Simulation summary

tetragonal Mg2Rh4GaSi (P4/mmm, #123) by AM05 -> electronic DOS in a window of about ±0.2 eV centered on the Fermi energy 0.184 states/eV per atom
cubic MgPtPdSi (F-43m, #216) by hybrid DFT (HSE06) -> electronic DOS in a window of about ±0.2 eV centered on the Fermi energy 0.305 states/eV per atom, average Fermi velocity 10.44 10⁵ m/s, VRH shear modulus G 27.98 GPa, Hill-averaged Young's modulus 79.35 GPa, elastic modulus C11 187.9 GPa, elastic modulus C12 147.9 GPa
rhombohedral BaPtGa2 (R-3m, #166) by DFT (PBEsol) -> electronic DOS in a window of about ±0.2 eV centered on the Fermi energy 0.796 states/eV per atom, average Fermi velocity 4.501 10⁵ m/s, VRH shear modulus G 28.64 GPa, Hill-averaged Young's modulus 75.24 GPa, elastic modulus C11 140.1 GPa, elastic modulus C12 65.14 GPa
tetragonal Nb2Pt (I4/mcm, #140), on the lattice of Nb2Co by HSE12 -> electronic DOS in a window of about ±0.2 eV centered on the Fermi energy 0.636 states/eV per atom
cubic AlAu3 (Pm-3m, #221) by GW (G0W0@PBEsol) -> electronic DOS in a window of about ±0.2 eV centered on the Fermi energy 0.317 states/eV per atom, average Fermi velocity 11.41 10⁵ m/s
L12 TiIr3 (Pm-3m), -1% biaxial strain in the (111) plane by hybrid DFT (HSE06) -> electronic DOS in a window of about ±0.2 eV centered on the Fermi energy 0.478 states/eV per atom, average Fermi velocity 5.857 10⁵ m/s, ΔE vs. the undeformed cell 7.193 meV atom⁻¹, mean biaxial stress (tension positive) -8.395 GPa
Sr2PtAl (R3m) by DFT (PBEsol) -> electronic DOS in a window of about ±0.2 eV centered on the Fermi energy 0.827 states/eV per atom, average Fermi velocity 4.082 10⁵ m/s
MgTaPt2 (P4/mmm) by DFT (PBEsol) -> electronic DOS in a window of about ±0.2 eV centered on the Fermi energy 0.382 states/eV per atom, average Fermi velocity 6.460 10⁵ m/s, VRH shear modulus G 96.76 GPa, Hill-averaged Young's modulus 245.9 GPa, elastic modulus C11 349.1 GPa, elastic modulus C12 79.53 GPa
orthorhombic MgRuGa (Pmmm, #47), +2.4% biaxial strain in the (100) plane by LDA (VWN) -> electronic DOS in a window of about ±0.2 eV centered on the Fermi energy 0.684 states/eV per atom, average Fermi velocity 4.120 10⁵ m/s
rhombohedral Lu2NS (R3m, #160), on the lattice of Sc2NS by DFT (LDA) -> electronic DOS in a window of about ±0.2 eV centered on the Fermi energy 0.357 states/eV per atom, average Fermi velocity 4.543 10⁵ m/s
ZnSc2O (R3m) by HSE03 -> electronic DOS in a window of about ±0.2 eV centered on the Fermi energy 0.578 states/eV per atom, average Fermi velocity 3.116 10⁵ m/s
cubic Ba2RuBO6 (Fm-3m, #225) by DFT (PBEsol) (remark: not the ground state) -> electronic DOS in a window of about ±0.2 eV centered on the Fermi energy 0.448 states/eV per atom, spin polarisation of the electronic states near the Fermi level 9.00 %, maximum local spin moment 1.033 μ_B
monoclinic Zr2TiPtSi4 (Pm, #6) by rMS-RPBEl (remark: doubtful: the average over energy may be far from the value at the Fermi level itself, and can even change the other way) -> electronic DOS in a window of about ±0.2 eV centered on the Fermi energy 0.395 states/eV per atom
tetragonal NbAs (P4/nmm, #129), on the lattice of HfAs by WC -> electronic DOS in a window of about ±0.2 eV centered on the Fermi energy 0.804 states/eV per atom, average Fermi velocity 4.251 10⁵ m/s
tetragonal MgSc2InN (P4/mmm, #123) by DFT (r2SCAN) -> electronic DOS in a window of about ±0.2 eV centered on the Fermi energy 0.154 states/eV per atom
tetragonal Ta5NbRh2 (P-4m2, #115) by hybrid DFT (HSE06) -> electronic DOS in a window of about ±0.2 eV centered on the Fermi energy 0.328 states/eV per atom
tetragonal IrIn6 (P4/mmm, #123), at 3 GPa by DFT (PBEsol) (remark: doubtful) -> electronic DOS in a window of about ±0.2 eV centered on the Fermi energy 0.442 states/eV per atom
Ti2ZrN3 (I4/mmm), on the lattice of Ti2NbN3 by SOGGA -> electronic DOS in a window of about ±0.2 eV centered on the Fermi energy 0.352 states/eV per atom
Hf2TaCN2 (I4mm), on the lattice of Hf2ZrCN2 by MS2 -> electronic DOS in a window of about ±0.2 eV centered on the Fermi energy 0.281 states/eV per atom
monoclinic W7Ru (C2/m, #12) by DFT (PBEsol) -> electronic DOS in a window of about ±0.2 eV centered on the Fermi energy 0.733 states/eV per atom, VRH shear modulus G 145.2 GPa, Hill-averaged Young's modulus 378.5 GPa, Poisson's ratio from the Hill-averaged bulk and shear moduli 0.304, aggregate compressional wave velocity VP 5.255 km/s, transverse sound velocity vt of the polycrystalline aggregate 2.790 km/s
α-TiPt by DFT (LDA) -> electronic DOS in a window of about ±0.2 eV centered on the Fermi energy 1.040 states/eV per atom, average Fermi velocity 3.291 10⁵ m/s
tetragonal TiVSi (P4/nmm, #129) by DFT (r2SCAN) -> electronic DOS in a window of about ±0.2 eV centered on the Fermi energy 0.511 states/eV per atom
cubic Ta3Pd (Pm-3n, #223) by hybrid DFT (HSE06) -> electronic DOS in a window of about ±0.2 eV centered on the Fermi energy 0.772 states/eV per atom
cubic Cu6InSn (Fm-3m, #225), on the lattice of Ag6InSn by DFT (PBEsol) -> electronic DOS in a window of about ±0.2 eV centered on the Fermi energy 0.369 states/eV per atom